Computed values

Formula, Symmetry, System, Functional, Remark, Result, experimental value
rock-salt niobium nitride, -, 1.5 GPa, r2SCAN meta-GGA, doubtful, density of states N(E) averaged over approximately EF ± 0.2 eV 0.431 states/eV per atom, -
Mn3Si (trimanganese silicide), "Fm-3m, no. 225", ε_biax = +0.5% in the (001) plane, GGA-PBEsol, doubtful, "density of states N(E) averaged over approximately EF ± 0.2 eV 0.975 states/eV per atom; mean Fermi velocity ⟨vF⟩ 1.792 10⁵ m/s; degree of spin polarisation around EF 74.58 %; max. atomic spin moment ms 2.264 Bohr magnetons; MAE (positive for easy axis) -0.002 meV per atom; MCA energy density (+ easy axis, − easy plane) -0.034 MJ/m³", "unstrained Mn3Si (DO3, Fm-3m): ordered moment 0.19 μB (for Mn, A,C site)"
Zr2WGe6, C222, -, DFT-LDA, -, density of states N(E) averaged over approximately EF ± 0.2 eV 0.260 states/eV per atom, -
trigonal barium disilicide, "P-3m1, no. 164", uniaxially strained by -1% along [1-100], HSE06 hybrid DFT, -, density of states N(E) averaged over approximately EF ± 0.2 eV 0.207 states/eV per atom; mean Fermi velocity ⟨vF⟩ 6.749 10⁵ m/s, -
MgHf3N4, "I4/mmm, no. 139", uniaxially strained by +2.25% along [001], r2SCAN meta-GGA, -, density of states N(E) averaged over approximately EF ± 0.2 eV 0.188 states/eV per atom; uniaxial normal stress (compression negative) 9.574 GPa, -
ZrTaNb6, "Amm2, no. 38", [001]–[010] shear strain: +1.2%, GGA-PBEsol, -, density of states N(E) averaged over approximately EF ± 0.2 eV 1.561 states/eV per atom; E_strain 0.080 meV per atom; stress in shear 0.154 GPa, -
Co2Cu3, "R-3m, no. 166", -, HSEsol, -, density of states N(E) averaged over approximately EF ± 0.2 eV 0.307 states/eV per atom; degree of spin polarisation around EF -31.35 %; max. atomic spin moment ms 2.157 Bohr magnetons, -
Sn3Bi4, "P-43m, no. 215", 2 GPa, SCAN, -, density of states N(E) averaged over approximately EF ± 0.2 eV 0.154 states/eV per atom, -